First-principles data

## BiK₃O₆Zn₂ [C2/m, monoclinic]
r2SCAN results
electron density of states mass: 0.46 m_e
effective density of conduction states at 300 K: 7.8e+18 per cm³
distance to the next conduction band: 3.45 eV
hole mass: 2.8 m_e
hole density of states mass: 5.2 m_e
effective density of valence states at 300 K: 3e+20 per cm³

## O₄ScSe [Pc, monoclinic]
r2SCAN results
electron density of states mass: 2.7 m_e
effective density of conduction states at 300 K: 1.1e+20 per cm³
distance to the next conduction band: 0.07 eV
hole mass: 5.7 m_e
hole density of states mass: 6.9 m_e
effective density of valence states at 300 K: 4.5e+20 per cm³

## PbZnNiO4 [Imma]
r2SCAN+U results
electron density of states mass: 0.25 m_e
effective density of conduction states at 300 K: 3.1e+18 per cm³
distance to the next conduction band of its spin: 1.96 eV
hole mass: 2.2 m_e
hole density of states mass: 5.8 m_e
effective density of valence states at 300 K: 3.5e+20 per cm³

## HgTe₂Zn [Pmn2₁, orthorhombic]
r2SCAN+rVV10 results
electron density of states mass: 0.052 m_e
effective density of conduction states at 300 K: 3e+17 per cm³
distance to the next conduction band: 1.41 eV
hole mass: 0.39 m_e
hole density of states mass: 0.84 m_e
effective density of valence states at 300 K: 1.9e+19 per cm³

## trigonal HfMo₂O₈ [P-31c, trigonal]
r2SCAN+rVV10 results
electron density of states mass: 2.2 m_e
effective density of conduction states at 300 K: 8.4e+19 per cm³
distance to the next conduction band: 0.00 eV
hole mass: 7.0 m_e
hole density of states mass: 13 m_e
effective density of valence states at 300 K: 1.1e+21 per cm³

## Cl₅FeI [C2/c, monoclinic]
r2SCAN+U+rVV10 results
electron density of states mass: 1.8 m_e
effective density of conduction states at 300 K: 6e+19 per cm³
distance to the next conduction band of its spin: 0.27 eV
distance to the conduction bottom of the other spin: 0.62 eV
hole mass: 2.1 m_e
hole density of states mass: 1.3 m_e

## CdHfSiO5 [C2/c]
r2SCAN results
electron density of states mass: 0.44 m_e
effective density of conduction states at 300 K: 7.4e+18 per cm³
distance to the next conduction band: 2.24 eV
hole mass: 3.3 m_e
hole density of states mass: 7.9 m_e
effective density of valence states at 300 K: 5.6e+20 per cm³

## GeO₅Sc₂ [C2/c, monoclinic]
r2SCAN results
electron density of states mass: 1.3 m_e
effective density of conduction states at 300 K: 3.7e+19 per cm³
distance to the next conduction band: 0.13 eV
hole mass: 7.0 m_e
hole density of states mass: 12 m_e
effective density of valence states at 300 K: 9.9e+20 per cm³

## Cl₄H₄InN [I4₁/a, tetragonal]
r2SCAN+rVV10 results
electron density of states mass: 0.60 m_e
effective density of conduction states at 300 K: 1.2e+19 per cm³
distance to the next conduction band: 0.92 eV
hole mass: 10 m_e
hole density of states mass: 20 m_e
effective density of valence states at 300 K: 2.3e+21 per cm³

## Cs2AgCl7 [I4/mmm]
r2SCAN+rVV10 results
electron density of states mass: 1.9 m_e
effective density of conduction states at 300 K: 6.8e+19 per cm³
distance to the next conduction band: 1.60 eV
hole mass: 1.8 m_e
hole density of states mass: 9.9 m_e
effective density of valence states at 300 K: 7.8e+20 per cm³

## InGeAsS [P3m1]
r2SCAN+rVV10 results
electron density of states mass: 0.30 m_e
effective density of conduction states at 300 K: 4.1e+18 per cm³
distance to the next conduction band: 0.90 eV
hole mass: 0.35 m_e
hole density of states mass: 1.3 m_e
effective density of valence states at 300 K: 3.9e+19 per cm³

## BGeLiS₄ [I-4, tetragonal]
r2SCAN results
electron density of states mass: 1.5 m_e
effective density of conduction states at 300 K: 4.6e+19 per cm³
distance to the next conduction band: 0.80 eV
hole mass: 0.97 m_e
hole density of states mass: 0.97 m_e
effective density of valence states at 300 K: 2.4e+19 per cm³

## Sr3Cu2Fe2O5S2 [I4/mmm]
r2SCAN results
electron density of states mass: 29 m_e
effective density of conduction states at 300 K: 3.8e+21 per cm³
distance to the next conduction band of its spin: 0.00 eV
hole mass: 1.4 m_e
hole density of states mass: 4.0 m_e
effective density of valence states at 300 K: 2e+20 per cm³

## MnN₃Na₄ [C2/c, monoclinic]
r2SCAN results
electron density of states mass: 20 m_e
effective density of conduction states at 300 K: 2.2e+21 per cm³
distance to the next conduction band: 0.00 eV
hole mass: 4.0 m_e
hole density of states mass: 11 m_e
effective density of valence states at 300 K: 9e+20 per cm³

## AcKS₃Zn [P2₁/m, monoclinic]
r2SCAN+rVV10 results
electron density of states mass: 0.55 m_e
effective density of conduction states at 300 K: 1e+19 per cm³
distance to the next conduction band: 0.08 eV
hole mass: 2.3 m_e
hole density of states mass: 3.9 m_e
effective density of valence states at 300 K: 1.9e+20 per cm³

## LiMgP [Pnma, orthorhombic]
r2SCAN results
electron density of states mass: 0.60 m_e
effective density of conduction states at 300 K: 1.2e+19 per cm³
distance to the next conduction band: 0.00 eV
hole mass: 0.77 m_e
hole density of states mass: 1.8 m_e
effective density of valence states at 300 K: 6.2e+19 per cm³

## SrMgCr2O8 [P-3m1]
r2SCAN results
electron density of states mass: 15 m_e
effective density of conduction states at 300 K: 1.4e+21 per cm³
distance to the next conduction band: 0.00 eV
hole mass: 2.3 m_e
hole density of states mass: 4.0 m_e
effective density of valence states at 300 K: 2e+20 per cm³

## Cl₆CsMnPu [P312, trigonal]
r2SCAN+U+rVV10 results
electron density of states mass: 10 m_e
effective density of conduction states at 300 K: 8.4e+20 per cm³
distance to the next conduction band of its spin: 0.00 eV
distance to the conduction bottom of the other spin: 1.69 eV
hole density of states mass: 23 m_e
effective density of valence states at 300 K: 2.7e+21 per cm³

## Br₄CuNaRb [P-1, triclinic]
r2SCAN+rVV10 results
electron density of states mass: 6.9 m_e
effective density of conduction states at 300 K: 4.6e+20 per cm³
distance to the next conduction band of its spin: 0.00 eV
hole mass: 11 m_e
hole density of states mass: 8.4 m_e
effective density of valence states at 300 K: 6.1e+20 per cm³

## F₆Mg₂Sr [P-31m, trigonal]
r2SCAN results
electron density of states mass: 0.55 m_e
effective density of conduction states at 300 K: 1e+19 per cm³
distance to the next conduction band: 2.50 eV
hole mass: 11 m_e
hole density of states mass: 24 m_e
effective density of valence states at 300 K: 3e+21 per cm³

## CaO₃Sb [R3, rhombohedral]
r2SCAN results
electron density of states mass: 1.0 m_e
effective density of conduction states at 300 K: 2.5e+19 per cm³
distance to the next conduction band: 1.37 eV
hole mass: 7.0 m_e
hole density of states mass: 16 m_e
effective density of valence states at 300 K: 1.6e+21 per cm³

## KPo₂Rb₃ [P-4m2, tetragonal]
r2SCAN+rVV10 results
electron density of states mass: 0.27 m_e
effective density of conduction states at 300 K: 3.5e+18 per cm³
distance to the next conduction band: 1.04 eV
hole mass: 14 m_e
hole density of states mass: 9.6 m_e
effective density of valence states at 300 K: 7.5e+20 per cm³

## 54R-SZn [R3m, rhombohedral]
r2SCAN results
electron density of states mass: 0.20 m_e
effective density of conduction states at 300 K: 2.3e+18 per cm³
distance to the next conduction band: 0.00 eV
hole mass: 1.3 m_e
hole density of states mass: 1.9 m_e
effective density of valence states at 300 K: 6.6e+19 per cm³
measured: SZn (phase not stated): hole mass = 0.59 m_e

## Rb2SnS3 [C2/m]
r2SCAN+rVV10 results
electron density of states mass: 0.48 m_e
effective density of conduction states at 300 K: 8.3e+18 per cm³
distance to the next conduction band: 0.16 eV
hole mass: 2.1 m_e
hole density of states mass: 7.2 m_e
effective density of valence states at 300 K: 4.9e+20 per cm³

## C₁₁H₁₁NO₄S [P-1, triclinic]
r2SCAN+rVV10 results
electron density of states mass: 8.5 m_e
effective density of conduction states at 300 K: 6.2e+20 per cm³
distance to the next conduction band: 0.06 eV
hole mass: 7.5 m_e
hole density of states mass: 5.9 m_e
effective density of valence states at 300 K: 3.6e+20 per cm³

## BiO₄Sm [C2/c, monoclinic]
r2SCAN results
electron density of states mass: 0.38 m_e
effective density of conduction states at 300 K: 5.8e+18 per cm³
distance to the next conduction band: 1.29 eV
hole mass: 3.9 m_e
hole density of states mass: 4.0 m_e
effective density of valence states at 300 K: 2e+20 per cm³

## NdS₆Sm₂Tl₃ [C2/m, monoclinic]
r2SCAN+rVV10 results
electron density of states mass: 3.2 m_e
effective density of conduction states at 300 K: 1.4e+20 per cm³
distance to the next conduction band: 0.23 eV
hole mass: 0.36 m_e
hole density of states mass: 0.38 m_e
effective density of valence states at 300 K: 5.8e+18 per cm³

## AlN [P4₂/mnm, tetragonal]
r2SCAN results
electron density of states mass: 0.35 m_e
effective density of conduction states at 300 K: 5.2e+18 per cm³
distance to the next conduction band: 2.25 eV
hole mass: 1.5 m_e
hole density of states mass: 3.3 m_e
effective density of valence states at 300 K: 1.5e+20 per cm³

## EuH₆IrK [F-43m, cubic]
r2SCAN results
electron density of states mass: 0.89 m_e
effective density of conduction states at 300 K: 2.1e+19 per cm³
distance to the next conduction band of its spin: 1.65 eV
distance to the conduction bottom of the other spin: 0.16 eV
distance to the next valence band of its spin: 0.00 eV

## Na₂Pb₃Se₆U [C2/m, monoclinic]
r2SCAN+rVV10 results
electron density of states mass: 11 m_e
effective density of conduction states at 300 K: 9.7e+20 per cm³
distance to the next conduction band of its spin: 0.01 eV
hole mass: 1.6 m_e
hole density of states mass: 1.2 m_e
effective density of valence states at 300 K: 3.3e+19 per cm³

## Na₂O₇SrTa₂ [I4/mmm, tetragonal]
r2SCAN results
electron density of states mass: 1.2 m_e
effective density of conduction states at 300 K: 3.3e+19 per cm³
distance to the next conduction band: 0.09 eV
hole mass: 3.4 m_e
hole density of states mass: 4.7 m_e
effective density of valence states at 300 K: 2.5e+20 per cm³

## BaCa₂H₁₄Ti₂ [I4/mmm, tetragonal]
r2SCAN results
electron density of states mass: 1.1 m_e
effective density of conduction states at 300 K: 3e+19 per cm³
distance to the next conduction band: 1.26 eV
hole mass: 1.5 m_e
hole density of states mass: 3.3 m_e
effective density of valence states at 300 K: 1.5e+20 per cm³